Simulation summary

crystal, case, theory, remark, ΔWF upon coating [eV]
bare Cu(111), "ordered monolayer of the sulfonic acid C10H5F17O3S (R-SO3H → RSO3* + ½ H2, R = 1H,1H,2H,2H-perfluorodecyl), 2.6 molecules per nm², 1 per cell", r²SCAN+rVV10 on rev-vdW-DF2 geometries, this kind of calculation missed its lab check; such changes were mostly too negative, -0.35